rev-vdW-DF2 run on Al(CH₃)Cl₂* → Al(CH₃)Cl* + Cl* on Cu(111) (remark: this method missed its lab check) finished: activation energy from the adsorbed reactant = 0.27 eV, E_TS − E(gas-phase reactant) = -0.94 eV
scalar-relativistic r2SCAN run on Se–Kr pair (neutral atoms, isolated), for the lowest state found, signed by the polarity of the krypton end finished: net electric dipole at a pair distance of 1.3 Å = 2.60 D, net electric dipole at a pair distance of 1.4 Å = 2.80 D, net electric dipole at a pair distance of 1.5 Å = 2.98 D, net electric dipole at a pair distance of 1.6 Å = 3.14 D, net electric dipole at a pair distance of 1.8 Å = 3.35 D, net electric dipole at a pair distance of 2 Å = 3.37 D
DFT (r2SCAN) run on non-crystalline In–Ga–Zn oxide with [In]:[Ga]:[Zn] = 10:1:1, O atom (bonded to 3 In and 1 Zn; 2.50 Å from the defect) at interstitial H (charge +1; as a hydroxyl; nearest metals In at 2.5 Å, In at 2.6 Å, In at 2.6 Å, In at 2.9 Å and In at 3.1 Å) (remark: such values missed their lab check; a learned potential made the glass) finished: electric quadrupole coupling constant C_Q of the O-17 nucleus = 3.17 MHz, quadrupolar asymmetry = 0.80
transition-state theory on rev-vdW-DF2//r2SCAN+rVV10 run on amorphous SiO₂ surface with an OH density of 4.1 nm⁻², tetrakis(dimethylamido)hafnium adsorbed on a full inhibitor layer of methanesulfonic acid (bound by MeSO3H + OH* → CH3SO3* + H2O; 3.4 per nm²), 10 Pa gas pressure, 1.45 nm² cell (remark: not checked against measurements; one patch of a glass that a learned potential made; the adsorbed precursor has a lower state, perhaps behind a barrier; the slab has a lower form; with estimated vibrations) finished: log₁₀ of the equilibrium fractional surface coverage of the undissociated molecule at 250 °C, reactions excluded = -11.9
RPBE//rev-vdW-DF2 run on the reaction AlClF* → AlF* + Cl* on Al-terminated γ-TiAl(110) (remark: this method puts whole depositions too far uphill) finished: energy change of the surface reaction, each species adsorbed on its own = 0.39 eV
HSE06 + Boltzmann transport with a constant relaxation time run on L12 Pd₃Y, r2SCAN lattice parameters and atomic positions (remark: the same calculation in r2SCAN missed its lab check on Hall coefficients for a constant mean free path) finished: ordinary low-field Hall coefficient R_H at 295 K (negative for electrons) = 0.795 ×10⁻¹⁰ m³/C
rev-vdW-DF2 run on RuO(OH)_ads on ruthenium (101̄5) (remark: this method missed its lab check) finished: formation energy w.r.t. Ru(s) + H₂O(g) + H₂(g) = -0.90 eV
optB88-vdW//rev-vdW-DF2 run on adsorbed CH₃NH₂ on Co/Si-terminated CoSi(100) (remark: the same calculation in rev-vdW-DF2 missed its lab check on binding energies) finished: harmonic Gibbs free energy of adsorption at 10 Pa and 200 °C = -0.16 eV, harmonic Gibbs free energy of adsorption at 10 Pa and 300 °C = 0.08 eV, harmonic Gibbs free energy of adsorption at 10 Pa and 400 °C = 0.33 eV
HISS run on hydrogen interstitial defect in amorphous In-Ga-Zn oxide of metal composition In:Ga:Zn = 2:3:1, 174-atom supercell, sample 1 (remark: a learned potential made the glass; not checked against measurements) finished: (+1/-1) transition level below the conduction band minimum (most stable site for each charge state, hydride only for charge -1) = -0.52 eV, E_c − E(+1/-1), lowest-energy site for each charge state = -0.31 eV
hybrid DFT (HSE06) run on orthorhombic HfO₂(100) slab supported on non-crystalline Al₂O₃, Al atom (bonded to 6 O at 1.88 to 2.15 Å; 4.5 Å into the amorphous Al2O3 from the interface) in a stack (remark: one small model of the interface) finished: IAO-derived net atomic charge q(Al) in the ground state = 1.29 e
r2SCAN-D4//PBE0-D3(BJ) run on gas-phase reaction Al(NHMe)3 → Al(NHMe)2 + NHMe (remark: not checked against measurements) finished: bond dissociation energy at 298 K (as an enthalpy) = 380.2 kJ/mol
DFT (r2SCAN) run on amorphous InGaO_x (In/Ga = 1/1), O atom (bonded to 3 In and 1 Ga at 1.95 to 2.39 Å), non-defective cell, melt-quench realization 2 (remark: such values missed their lab check; a learned potential made the glass) finished: electric quadrupole coupling constant C_Q of the O-17 nucleus = 3.00 MHz, quadrupolar asymmetry = 0.85